{"formula": "bcc Mo bicrystal with Pd at its Σ3 (110) twist boundary", "case": "1 solute atom per 0.84 nm²", "xc": "r2SCAN meta-GGA", "remark": "this method missed its lab check", "min E_seg vs. substitutional solute in bulk Mo (E_seg < 0: segregation favored) [eV]": -0.47}